NiCuAl3, slab model of the (11-20) surface, thickness t ≈ 8 Å
functional: DFT (r2SCAN)
vacuum work function: 4.3 eV

TiPt2Al4(10-11) (R-3m), 10.9 Å thin film
functional: MVS
vacuum work function: 4.5 eV

Ti4Nb2Mo, slab model of the (001) surface, film thickness ca. 12 Å, Miller–Bravais indices {11-20} in the hexagonal parent, V substitution at the outermost Nb positions
functional: hybrid DFT (HSE06)
vacuum work function: 4.0 eV

Tl2HgGeTe4(001) (I-42m), 10.5 Å thin film
functional: hybrid DFT (HSE06)
vacuum work function: 5.2 eV

Ba2TaS2Se2(100) (I4/mmm), 7.2 Å thin film
functional: HSEsol
remark: doubtful
vacuum work function: 3.1 eV

HfNbIn(110) (I4mm), 22.6 Å thin film
functional: OFR2
vacuum work function: 4.4 eV

ordered Hf1.5Zr0.5BiP(11-20) (P3m1), 3.8 Å thin film
functional: DFT (r2SCAN)
vacuum work function: 4.5 eV

Ti2Pd2AlSb(110) (I-42d), 8.5 Å thin film
functional: DFT-PBEsol
vacuum work function: 4.2 eV

SnO, N substitutional on O (N_O) in a sheet, doped with 12.5% nitrogen
functional: DFT-PBEsol
vacuum work function: 5.0 eV

SrSc2In3(101) (P4/mmm), 6.9 Å thin film
functional: hybrid DFT (HSE06)
vacuum work function: 3.4 eV

ordered Hf0.5Ti0.5C(100) (Pmmn), 9.5 Å thin film
functional: DFT-PBEsol
vacuum work function: 3.7 eV

NiAuSn4(001) (P2_1/c), 6.6 Å thin film
functional: DFT (r2SCAN)
vacuum work function: 4.4 eV

Nb4W3, slab model of the (0001) surface, ~13 Å thick ({111} of the parent cubic lattice)
functional: DFT (r2SCAN)
vacuum work function: 4.2 eV

La2RhSn4(110) (Amm2), 4.8 Å thin film
functional: r2SCAN+rVV10
vacuum work function: 3.5 eV

TiTaIn2(110) (P4/mmm), 6.2 Å thin film
functional: DFT (r2SCAN)
vacuum work function: 4.2 eV

Ta5Te2, freestanding sheet
functional: DFT-PBEsol
vacuum work function: 3.8 eV

HfPtGe(10-10) (P-62m), 5.8 Å thin film
functional: DFT-PBEsol
vacuum work function: 4.1 eV

TiVMo2N4(11-20) (P3m1), 4.2 Å thin film
functional: AM05
vacuum work function: 3.5 eV

Zr6Ga2Al, slab model of the (10-10) surface, slab thickness of about 13 Å, indexed in the ordered cell, Ga atoms nearest the surface replaced with Zn
functional: hybrid DFT (HSE06)
vacuum work function: 3.6 eV

Ir3RhAl4(100) (I4/mmm), 10.6 Å thin film
functional: SCAN+rVV10
vacuum work function: 5.2 eV

GaO, slab model of the (110) surface, thickness t ≈ 9 Å
functional: DFT (r2SCAN)
vacuum work function: 5.3 eV

Pd2Au6Al(100) (C2/m), 14.1 Å thin film
functional: DFT (r2SCAN)
vacuum work function: 5.0 eV

CeTeCl, slab model of the (001) surface, around 8 angstroms thick, outermost tellurium swapped out for selenium
functional: DFT (r2SCAN)
vacuum work function: 5.3 eV

Ge3Se4(110) (C2/m), 10.7 Å thin film
functional: DFT-PBEsol
vacuum work function: 4.9 eV